Computed values

| crystal | symmetry | theory | remark | alloy formation enthalpy from the P4/mmm parent compounds BaPb<sub>3</sub>S<sub>4</sub> and BaPb<sub>3</sub>Se<sub>4</sub> [meV/atom] |
|---|---|---|---|---|
| Ba<sub>2</sub>Pb<sub>6</sub>Se<sub>5</sub>S<sub>3</sub> | I4/mmm | vdW-DF2 | doubtful: it includes the strain energy of another functional's geometry | 11.64 |
| BaPb<sub>3</sub>Se<sub>3</sub>S | I4/mmm | r²SCAN | doubtful: the cell and its end members may not have kept one structure | 12.76 |